Formula	Functional	d(P–H) at the transition state for the bond being cleaved [Å]	Imaginary frequency of the transition state (magnitude, rigid slab) [cm^-1]	Transition-state net Bader charge of the adsorbate [e]	Zero-point energy correction to the forward activation energy [eV]
cleavage of hydrogen from surface-bound PH<sub>3</sub>, with PH<sub>2</sub> and H both staying adsorbed, on NiAl(100) terminated by aluminum	rev-vdW-DF2	1.56	782	-0.60	-0.10